formula; case; functional; remark; shortest bond from adsorbate N to surface Ti [Å]
SiH2(NEt2)2 adsorbed on TiN(111), with a full layer of O in the places of the next N; not dissociated, surface concentration 0.68E14 cm-2; rev-vdW-DF2; "an idealized termination; at best metastable, as a reacted form is lower in r2SCAN+rVV10; a bond of the surface opens"; 2.14